GGA-PBEsol gives Mn6IrCo [P-6m2] a density of states within about 0.4 eV of the Fermi energy of 1.085 states/eV per atom.
r²SCAN+SOC gives ordered Hf0.25Zr0.5Ti0.25N(11-20) [P-6m2, no. 187] (4.6 Å thick layer) (remark: doubtful: it includes the strain energy of another functional's geometry) a surface energy σ of 2.57 J/m^2.
rVV10 predicts that a neutral H vacancy (site 1 of 2) in GeSH2 [Cm] (36-atom cell, from the pure elements) has an E_form of 1.12 eV.
TASK predicts that P4N6O(010) [Pnnm, no. 58] (6.9 Å thick layer) has an electron affinity (EA) of 3.48 eV.
r²SCAN gives tantalum incorporated on the zinc sublattice (TaZn) in wurtzite ZnTe [P6_3mc, no. 186] (substitution level 1/18) a substitution energy E_sub of 3.52 eV.
TM predicts that ordered Ta3.5Nb0.5N3 [C2/m, no. 12] has a density of states within about 0.4 eV of the Fermi energy of 0.339 states/eV per atom.
HSE gives a neutral vacancy on the gallium sublattice (VGa) (site 2 of 3) in Ga6PAs5 [P-4m2, no. 115] (cell size N_atoms = 24) a calculated largest eigenvalue gap in the neighborhood of the Fermi level of 1.173 eV and a calculated HOMO-LUMO energy gap ΔEHL of 0.000 eV.
MACE-MPA-0+D3(BJ) (machine-learned potential) predicts that AuCuGa2O4 [P-6m2] (remark: without LO-TO splitting) has a maximum zone-center phonon frequency (no LO-TO splitting) of 658 cm-1.
DFT-LDA predicts that Pb5SnS6(010) [C2/m, no. 12] (18.7 Å thick layer) (remark: doubtful: the k-points may have missed a band edge, or a crossing of bands) has an electron affinity (EA) of 4.23 eV.
r²SCAN predicts that a neutral Y vacancy in YV2Al4 [I4/mmm] (28-atom cell) has a density of states within about 0.4 eV of the Fermi energy of 0.675 states/eV per atom.
HSE gives V6RhPd [Pm-3] a density of states within about 0.4 eV of the Fermi energy of 0.778 states/eV per atom.
HSE gives antimony incorporated on the sulfur sublattice (SbS) (next to 1 Bi and 2 In) in Bi2InS4I [C2/m, no. 12] (substitution level 1/24) a calculated largest eigenvalue gap in the neighborhood of the Fermi level of 0.752 eV, a calculated HOMO-LUMO energy gap ΔEHL of 0.538 eV, a total spin moment ms of the cell of 1 μB and a largest on-site spin moment of 0.203 μB.